Computed values

PBEsol run on LaSc₂Si₆ (P6/mmm) finished: bulk modulus B_0 = 91 GPa
rVV10 run on SnScSbTe₄ (R3m) finished: bulk modulus B_0 = 37 GPa
MACE-MPA-0 (machine-learned potential) run on Ba2YLuO5 (P1) finished: bulk modulus B_0 = 89 GPa
PBEsol run on CuRuMo₂ (P4mm) finished: bulk modulus B_0 = 264 GPa